First-principles data

According to r²SCAN, YZnGaO4 (P21/c) has a formation energy per atom of -2.59 eV atom⁻¹.
According to HSEsol, K2Ta3Br9 (potassium tantalum bromide) (C2/m) has a formation energy per atom of -1.31 eV atom⁻¹.